Computed values

RPBE predicts that Ga diffusion along the Σ7 (21-30)[0001] symmetric tilt grain boundary in hcp Ru (remark: the same calculation in r2SCAN missed its lab check; may depend on the cell's width) has an activation energy including any defect formation (along [0001]) of 2.27 eV, an activation energy in the easiest direction minus the bulk's of -2.09 eV and an activation energy in the easiest direction minus the bulk's, plus the segregation energy of -2.90 eV.

DFT (r2SCAN) gives intergranular diffusion of S in fcc Ir along the (321)[-111] symmetric tilt CSL boundary (Σ7) (remark: this method missed its lab check) an activation energy including any defect formation (along [-111]) of 2.25 eV, an activation energy including any defect formation (along [1-45]) of 2.57 eV, an activation energy in the easiest direction minus the bulk's of -0.46 eV and an activation energy in the easiest direction minus the bulk's, plus the segregation energy of -2.50 eV.

DFT-PBEsol gives Ti diffusion along the Σ13 (510)[001] symmetric tilt grain boundary in bcc Mo (remark: the same calculation in r2SCAN missed its lab check) an activation energy including any defect formation (along [001]) of 2.89 eV, an activation energy including any defect formation (along [1-50]) of 4.52 eV, an activation energy in the easiest direction minus the bulk's of -1.49 eV and an activation energy in the easiest direction minus the bulk's, plus the segregation energy of -1.56 eV.

DFT-PBEsol gives Pd diffusion along the Σ5 (210)[001] symmetric tilt grain boundary in fcc Rh (remark: the same calculation in r2SCAN missed its lab check) an activation energy including any defect formation (along [001]) of 2.56 eV, an activation energy including any defect formation (along [1-20]) of 2.83 eV, an activation energy in the easiest direction minus the bulk's of -1.38 eV and an activation energy in the easiest direction minus the bulk's, plus the segregation energy of -1.78 eV.

DFT (r2SCAN) predicts that F diffusion along the coherent interface of Ir(111) with Ru(0001) (1:1 interface supercell, azimuthal rotation 0°, misfit strain of 0.5% and 0.5% taken up by Ru) (remark: this method missed its lab check; an idealized interface) has an activation energy including any defect formation (along [-101]) of 3.04 eV, an activation energy including any defect formation (along [1-21]) of 3.04 eV, an activation energy in the easiest direction minus the bulk's of 0.10 eV and an activation energy in the easiest direction minus the bulk's, plus the segregation energy of -0.32 eV.

DFT-PBEsol gives tungsten diffusion along the CSL heterointerface of Rh(111) and Al-terminated α-phase Al2O3(0001) (3:1 surface unit cells, twist angle 30°, in-plane strain in Al2O3 of -2.2% and -2.2%) (remark: the same calculation in r2SCAN missed its lab check; an idealized interface; the cell's two interfaces act on each other across the thin layer) an activation energy including any defect formation (along [-101]) of 3.32 eV, an activation energy including any defect formation (along [1-21]) of 3.32 eV, an activation energy in the easiest direction minus the bulk's of -1.11 eV and an activation energy in the easiest direction minus the bulk's, plus the segregation energy of -1.44 eV.

DFT (r2SCAN) gives Ti migration in bulk Al (remark: this method missed its lab check) an activation energy including any defect formation of 2.32 eV.

RPBE predicts that interfacial diffusion of Zr at the Cu(111)/Ti(0001) coincidence interface (4:3 interface supercell, azimuthal rotation 30°, misfit strain of -0.6% and -0.6% taken up by Ti) (remark: the same calculation in r2SCAN missed its lab check; an idealized interface; may depend on the cell's width) has an activation energy including any defect formation (along [-101]) of 1.05 eV, an activation energy including any defect formation (along [1-21]) of 1.05 eV, an activation energy in the easiest direction minus the bulk's of -0.33 eV and an activation energy in the easiest direction minus the bulk's, plus the segregation energy of -0.49 eV.